| formula | symmetry | case | method | remark | result |
|---|---|---|---|---|---|
| In4Te2SeS | P3m1 | -2% biaxial strain in the (0001) plane | DFT-LDA | - | strain energy 5.761 meV/atom; mean in-plane stress σ∥ (positive = tensile) -1.572 GPa |
| α-NaAlO2 | R-3m | -1.2% biaxial strain in the (0001) plane | PET-OMat-S (machine-learned potential) | - | strain energy 3.509 meV/atom; mean in-plane stress σ∥ (positive = tensile) -4.896 GPa |
| RbCsTeI₆ | F-43m | +4.5% uniaxial strain along [001], other dimensions held | DFT-LDA | - | strain energy 5.666 meV/atom; applied uniaxial stress (σ > 0 for tension) 0.928 GPa |
| B2 NiAl | Pm-3m | +2% uniaxial strain along [111] | EAM (force field) | - | strain energy 2.431 meV/atom; applied uniaxial stress (σ > 0 for tension) 2.803 GPa |
| ordered Na₀.₅Li₀.₅Ta₀.₅Nb₀.₅O₃ | R3 | -2.4% biaxial strain in the (0001) plane, other dimensions held | PET-OMAD-S+D3(BJ) (machine-learned potential) | - | strain energy 12.18 meV/atom; mean in-plane stress σ∥ (positive = tensile) -7.903 GPa |
| GaN | - | -1.5% biaxial strain in the (0001) plane | DFT (PBE) | - | strain energy 6.735 meV/atom; mean in-plane stress σ∥ (positive = tensile) -6.233 GPa |
| GeTiCSn | Pmm2 | +1% biaxial strain in the (001) plane, other dimensions held | PET-OMAD-S (machine-learned potential) | - | strain energy 1.997 meV/atom; mean in-plane stress σ∥ (positive = tensile) 1.625 GPa |
| AlSc₃YN₅ | Cm | -1% biaxial strain in the (010) plane | DFT (PBEsol) | - | strain energy 3.310 meV/atom; mean in-plane stress σ∥ (positive = tensile) -4.444 GPa |
| ZrSi2O6 | C222 | +4.5% biaxial strain in the (001) plane, other dimensions held | rigid-ion Morse (force field) | - | strain energy 47.91 meV/atom; mean in-plane stress σ∥ (positive = tensile) 9.007 GPa |
| cubic CsPbCl3 | Pm-3m | +1.6% biaxial strain in the (111) plane | DFT (PBEsol) | - | strain energy 1.181 meV/atom; mean in-plane stress σ∥ (positive = tensile) 0.371 GPa |
| Mo₂W₂Nb | Cm | +3.6% biaxial strain in the (001) plane | PET-MAD-S 1.6 (machine-learned potential) | - | strain energy 44.51 meV/atom; mean in-plane stress σ∥ (positive = tensile) 12.08 GPa |
| ordered AlAs₀.₅Sb₀.₅ | P3m1 | +2% uniaxial strain along [0001], other dimensions held | DFT (PBE) | - | strain energy 3.866 meV/atom; applied uniaxial stress (σ > 0 for tension) 2.313 GPa |
| TaNbC2 | R-3m | +1.5% biaxial strain in the (0001) plane | PET-MAD-S 1.6 (machine-learned potential) | - | strain energy 5.193 meV/atom; mean in-plane stress σ∥ (positive = tensile) 5.087 GPa |
| Bi₄AsO₄I | C2/m | +1.5% uniaxial strain along [001] | r2SCAN meta-GGA | - | strain energy 1.107 meV/atom; applied uniaxial stress (σ > 0 for tension) 1.131 GPa |
| HgZnTe2 | P-4m2 | +1.5% biaxial strain in the (110) plane | PET-OMat-S (machine-learned potential) | - | strain energy 2.083 meV/atom; mean in-plane stress σ∥ (positive = tensile) 0.659 GPa |
| WMoTe4 | - | sheet, -1.6% biaxial strain in its plane | PET-OMat-S (machine-learned potential) | - | strain energy 6.310 meV/atom; average in-plane stress σ2D (+ tensile, − compressive) -1.752 N/m |
| 2H-WSe2 | P63/mmc | +2% uniaxial strain along [1-100], other dimensions held | SevenNet-l3i5+D3(BJ) (machine-learned potential) | - | strain energy 3.825 meV/atom; applied uniaxial stress (σ > 0 for tension) 3.025 GPa |
| MnLiAsO₄ | I-4 | -0.8% uniaxial strain along [001] | PET-OMat-S (machine-learned potential) | - | strain energy 0.055 meV/atom; applied uniaxial stress (σ > 0 for tension) -0.146 GPa |
| AlAs | - | +1.5% shear strain between [001] and [110] | PET-OMat-S (machine-learned potential) | - | strain energy 0.814 meV/atom; stress in shear 0.754 GPa |
| GaInNAs | R3m | +2% biaxial strain in the (11-20) plane, other dimensions held | PET-OMat-S (machine-learned potential) | - | strain energy 7.249 meV/atom; mean in-plane stress σ∥ (positive = tensile) 2.814 GPa |
| Nb₄TaTiN₆ | P3m1 | +6.75% shear strain between [0001] and [1-100] | PET-OMat-S (machine-learned potential) | - | strain energy 28.57 meV/atom; stress in shear 12.59 GPa |
| ordered Mg₀.₅Zn₀.₅O | R-3m | +2.4% biaxial strain in the (0001) plane | MACE-MPA-0 (machine-learned potential) | - | strain energy 11.34 meV/atom; mean in-plane stress σ∥ (positive = tensile) 7.348 GPa |
| ζ-Zn₁₃Fe | - | +0.8% biaxial strain in the (001) plane | DFT (PBEsol) | doubtful | strain energy 0.933 meV/atom |
| NiCo₈Fe₂Mn | Cmm2 | -3.6% biaxial strain in the (001) plane, other dimensions held | SevenNet-l3i5 (machine-learned potential) | - | strain energy 28.27 meV/atom; mean in-plane stress σ∥ (positive = tensile) -7.785 GPa |